Calculated properties

Crystal, Space group, Case, Method, Remark, Defect formation energy [eV]
Ba2Cu3O5, Cmmm, "neutral O vacancy (site 3 of 3), 50-atom cell, from the pure elements", BLYP, doubtful: it includes the strain energy of another functional's geometry, 2.13
Ni5GeS2, I4/mmm, "neutral Ni-on-Ge antisite, 32-atom cell, from the pure elements", rVV10, -, 1.28
CoHfMoTi, "F-43m, No. 216", "neutral Mo_Hf center, 32-atom cell, from the pure elements", DFT-r2SCAN, -, 0.04
Al5RhW2, "P4/mmm, No. 123", "neutral Va_Al center (next to 8 Al and 4 W), 32-atom cell, from the pure elements", DFT-r2SCAN, doubtful, 1.92
Ge2Hf3SiTi3, "P31m, No. 157", "neutral Ge_Ti center, 27-atom cell, from the pure elements", r²SCAN+SOC, doubtful: it includes the strain energy of another functional's geometry, 1.48
Ge2PdPt7Si6, "Pm, No. 6", "neutral Va_Pt center (site 2 of 7), 32-atom cell, from the pure elements", DFT-PBEsol, -, 2.25
AlGa5N6, "Pmm2, No. 25", "neutral Va_N center (site 4 of 4), 48-atom cell, from the pure elements", DFT-PBEsol, -, 3.87
hexagonal KLiO4S, -, "neutral Va_O center (2-fold site), 42-atom cell, from the pure elements", SevenNet-0 (machine-learned potential), -, 3.08
Mg4O7Zn3, "R3, No. 146", "neutral Va_O center (site 2 of 3), 28-atom cell, from the pure elements", DFT-HSE06, doubtful: it includes the strain energy of another functional's geometry, 5.44
Ga2SbSr5, "Fmmm, No. 69", "neutral Va_Sr center (14-fold site), 32-atom cell, from the pure elements", MS-B86bl, doubtful: it includes the strain energy of another functional's geometry, 0.65
Ca2PdAl3, R-3m, "neutral Ca vacancy, 24-atom cell, from the pure elements", MACE-MPA-0 (machine-learned potential), -, 2.01
Hf2CN, R3m, "neutral C interstitial, 28-atom cell, from the pure elements", optB88-vdW, doubtful: it includes the strain energy of another functional's geometry, 1.24